Calculated properties

1. wurtzite AlN [P63mc], O on N's site next to Si on Al's site, charge +1, spin 1/2, about Cs symmetry, nucleus: Al with 1 O at 1.82 Å and 3 N at 1.86 to 1.89 Å, 3.35 Å from the atom with the most spin, mean of 2 alike: HSE06 (remark: this charge is never the stable one; the isotropic part lacks core polarization) smallest-magnitude principal value of the ²⁷Al hyperfine tensor -2.59 MHz, aluminum-27 A-tensor principal value ranked second by magnitude -4.96 MHz, largest-magnitude principal value of the ²⁷Al hyperfine tensor -5.48 MHz